| Compound | Symmetry | Case | Method | Remark | First inflection point of the O K-edge with a full core hole [eV] | Photon energy of the first O K-edge NEXAFS peak (FCH) [eV] | Position of the oxygen K-edge absorption maximum in the full core-hole (FCH) approximation [eV] |
|---|---|---|---|---|---|---|---|
| Ni3(O2)4 | R-3 | element: O, hole: whole | r2SCAN, with a whole hole | may be 1 to 2 eV off in a magnet with no gap | 533.0 | 533.4 | 533.4 |